Computed values

crystal; symmetry; system; functional; density [g/cm^3]; E_coh [eV per atom]; DOS(EF) [per eV per atom]
WBeB; P-6m2, #187; spin-unpolarized; PBE; 12.06; 6.41; 0.26